## LiScAlBiO6 in R3, uniaxially strained by +3% along [1-100]
r2SCAN results
theoretical direct band gap: 1.751 eV

## MgCdSe2 in P1
r2SCAN results
average high-frequency dielectric constant: 5.498
directionally averaged long-wavelength refractive index: 2.345

## GeC in R-3m, (10-10) in-plane biaxial strain of +1.5%
r2SCAN results
strain component in the direction normal to (10-10): -0.370 %

## Ag2ZnSiTe4 in I-42m
PET-OMat-S (machine-learned potential) results
formation energy from the elements: -0.17 eV atom⁻¹

## LaPtNiAl in R3m
PBEsol results
bulk modulus B: 97 GPa

## PtSnTe3S in P3m1
rVV10 results
lowest zone-center optical phonon frequency (negative if imaginary): 31.84 cm-1

## Ba2SrWO6 in R-3
PBEsol results
remark: without LO-TO splitting
top zone-centre optical mode: 799 cm-1

## TiPdNiGa in F-43m
r2SCAN results
mean atomic volume: 13.8 A^3/atom